DFT results

We ran DFT-PBEsol on potassium platinum iodide (K2PtI6) (space group Fm-3m, cubic) and found that its formation energy is -0.95 eV atom⁻¹.
We ran DFT-PBE on scandium tin bismuth oxide (ScSn2BiO6) (space group Imm2, orthorhombic) (remark: doubtful: the gap is so narrow that the bands may be inverted) and found that its average electron effective mass is 0.62 m₀.
We ran MACE-MPA-0 (machine-learned potential) on bismuth ruthenium oxide (BiRuO3) (space group R3m, rhombohedral) (remark: without LO-TO splitting) and found that its top zone-centre optical mode is 552 1/cm.
When orthorhombic ZnSiN2 (-1% uniaxial strain along [001]) is calculated with GLLB-SC, the average electron effective mass is 0.34 m₀.
When In4Ga4P5As3 (space group Cm, monoclinic) (-0.8% uniaxial strain along [010]) is calculated with hybrid DFT (HSE06), the calculated band gap is 1.10 eV.
We ran MACE-MPA-0 (machine-learned potential) on TiTa3Co8 intermetallic (space group P-4m2, tetragonal) and found that its lowest optical phonon frequency at Γ (imaginary shown as negative) is 53.12 1/cm.
As measured, SnS (Pnma) has a longitudinal speed of sound of 3715 m/s (ultrasonic pulse echo), a transverse speed of sound of 1701 m/s (ultrasonic pulse echo) and a Debye temperature of 190 K (effective lattice temperature seen by Sn, high-temperature region, 119Sn Mössbauer recoil-free fraction). We ran DFT (LDA) on NaCl-type SnS and found that its v_L (polycrystal) is 4.600 km/s, its transverse elastic wave velocity in the polycrystal is 2.597 km/s and its elastic Debye temperature θ_D is 301.2 K.
When SnSiO4 (space group Pc) (+3% uniaxial strain along [010], other dimensions held) is calculated with PET-MAD-S 1.6 (machine-learned potential), the energy difference ΔE with respect to the unstrained lattice is 1.240 meV atom⁻¹ and the σ (uniaxial, tension positive) is 0.863 GPa.